1. aqueous conversion of [Ti(C3H6NO3)(OH)3(H2O)] (distorted octahedral, singlet, ligand bound by 1 amine N and 1 carboxyl O, protonated at alcohol O) to [Ti(C3H5NO3)(OH)2(H2O)] (octahedral, singlet, ligand bound by 1 alcohol O, 1 amine N and 1 carboxyl O), balanced by liquid water; ligand, in any protonation state: L-serinate: LC-ωPBE-D3(BJ)/SMD//B3LYP-D4 with no outer waters (remark: not checked against measurements) standard free energy change ΔG° at 25 °C -1.8 kJ mol⁻¹
2. bare TiN(100) slab, reaction [C8H10N]* + Ru(EtCp)2 → EtCp* + [C8H10N]Ru(EtCp)* (Ru(EtCp)2 = bis(ethylcyclopentadienyl)ruthenium) at a full inhibitor layer of N,N-dimethylaniline (bound by PhNMe2 → C8H10N* + ½ H2; 2.2 per nm²), 1.78 nm² cell: r²SCAN+rVV10 (remark: not checked against measurements; from a constrained structure, not a true saddle; its electronic state is in doubt) ΔE‡ (from the adsorbed state) 7.11 eV
3. Si (Fd-3m, #227), ordered alloy formed by replacing 1 out of every 16 Si atoms with Ge, neutral Si15Ge cell of symmetry F-43m, in shear on (111) along [11-2], other stresses relaxed: RPBE τ<sub>true</sub> at shear strain γ = 21% 7.10 GPa, τ<sub>true</sub> at shear strain γ = 24.5% 7.39 GPa, τ<sub>true</sub> at shear strain γ = 28% 7.51 GPa, τ<sub>true</sub> at shear strain γ = 31.5% 7.62 GPa, τ<sub>true</sub> at shear strain γ = 35% 7.46 GPa
4. thermal ALD of Mo on Mo(111) from Mo((CH3)3CN)2(N(CH3)2)2, then O3, then H2, doses: 10 Pa for 2 s then 100 Pa for 10 s then 100 Pa for 10 s, with 5 s purges: a mean-field microkinetic model on RPBE//rev-vdW-DF2 (worse than guessing on published processes) (remark: this model missed its lab check; the model has no sink for the precursor's carbon, so any that stays limits growth; saturation is unsure, as dense layers rebuild the surface; no growth of Mo, with solid Mo4O11 favoured; that may be false, as this functional puts deposition too far uphill) net Mo deposition per ALD cycle at 100 °C 0.00 atoms/nm², net Mo deposition per ALD cycle at 200 °C 0.00 atoms/nm²
5. O adsorbed on clean Pt(111), coverage 1.2 nm⁻², removal of one surface atom as Pt(g), 0.80 nm² cell: r²SCAN+rVV10 (remark: not checked against measurements; an upper bound; r2SCAN+rVV10's magnetism here may be an artefact) energy required for removal at the least strongly held site found, any ligands being taken from the surface 7.26 eV
6. 5-layer stack of BN in Ab Ca Bc Ab Ba stacking, sites lettered from the bottom, anions in capitals: LDA (remark: not checked against measurements) fixed lattice constant (a = a<sub>monolayer</sub>) 2.489 Å, Δφ (electrostatic potential in vacuum, above minus below) -446.8 mV, out-of-plane 2D polarisation (positive upwards) -3.956 pC/m
7. V_O in a-In-Ga-Zn-O (In:Ga:Zn = 5:1:3), 168-atom sample no. 4: r²SCAN + transition-state theory (remark: a learned potential made the glass; not checked against measurements; corrected for the glass's own relaxation) diffusion activation energy of the defect (charge state +2, 100–400 °C) 1.71 eV, log₁₀(D₀ / cm² s⁻¹) for charge state +2, 100–400 °C -1.2
8. Co(CH<sub>2</sub>CHCH<sub>2</sub>)(CO)<sub>3</sub> adspecies on the Si termination of CoSi<sub>2</sub>(111): detailed balance with unit sticking on optB88-vdW//rev-vdW-DF2 (remark: the same calculation in rev-vdW-DF2 missed its lab check on binding energies; an adsorbed state has a lower form, perhaps behind a barrier) log10 k<sub>des</sub>(200 °C) in s⁻¹ 10.5, log10 k<sub>des</sub>(300 °C) in s⁻¹ 11.6, log10 k<sub>des</sub>(400 °C) in s⁻¹ 12.4
9. isolated neutral B–Ni diatomic system, lowest electronic state found, spin-unrestricted: scalar-relativistic r²SCAN excess of α over β electrons at an interatomic distance of 0.35 Å 3, excess of α over β electrons at an interatomic distance of 0.4 Å 3, excess of α over β electrons at an interatomic distance of 0.45 Å 3, excess of α over β electrons at an interatomic distance of 0.5 Å 3, excess of α over β electrons at an interatomic distance of 0.6 Å 1, excess of α over β electrons at an interatomic distance of 0.7 Å 1
10. amorphous Ga-Zn oxide (Ga:Zn = 1:2), Ga atom (bonded to 4 O; 3.49 Å from the defect) at an O vacancy holding one H (charge +1; as H on metal; the missing O was bonded to 1 Ga and 3 Zn; nearest metals Ga at 1.8 Å, Zn at 1.9 Å, Zn at 2.4 Å, Zn at 3.0 Å and Zn at 3.2 Å): r2SCAN (remark: such values missed their lab check; a learned potential made the glass) nuclear quadrupole coupling constant C_Q of ⁷¹Ga 21.1 MHz, η<sub>Q</sub> 0.71
11. AlI3 adsorbed on α-cristobalite SiO2(101) with 4.9 single silanols per nm², coverage 0.61 per nm², intact: r²SCAN+rVV10 shortest Al_ads–O_surf bond distance 1.86 Å, shortest H···I hydrogen-bond distance (surface O-H donor) 2.76 Å, largest Al-I bond length change upon adsorption 0.087 Å
12. Rh (Fm-3m), O trapped at a vacancy, O next to 3 Rh, including the vacancy's formation, O taken from H2O with release of H2: r²SCAN+rVV10 on rescaled r²SCAN geometries (remark: not checked against measurements) E<sub>sol</sub> (no ZPE) 3.85 eV, heat of solution with the ZPE correction calculated in r2SCAN 3.63 eV